| Formula | Space group | Case | Functional | Remark | Result |
|---|---|---|---|---|---|
| Cu | Fm-3m | suspended (111)-oriented film, 4.95 nm in thickness,, 24 monolayers, 300 K, transport along [10-1] | PBEsol on rescaled r2SCAN geometries | not checked against measurements | ballistic conductance per width (Fermi level shifted by -0.2 eV) 73.2 G₀/nm; ballistic conductance per width (Fermi level shifted by -0.1 eV) 73.6 G₀/nm; ballistic conductance per width (Fermi level shifted by +0.1 eV) 74.6 G₀/nm; ballistic conductance per width (Fermi level shifted by +0.2 eV) 74.6 G₀/nm |
| α-Al2O3 | R-3c | F on O's site next to Ge on Al's site, charge 0 | r2SCAN | - | Bader charge of Al (one atom 2.6 Å from the defect's centre) 2.52 e; Bader charge of O (one atom 2.8 Å from the defect's centre) -1.68 e; Bader charge of O (one atom 3.0 Å from the defect's centre) -1.68 e; Bader charge of O (one atom 3.1 Å from the defect's centre) -1.59 e; Bader charge of O (one atom 3.2 Å from the defect's centre) -1.67 e; Bader charge of O (one atom 3.3 Å from the defect's centre) -1.67 e |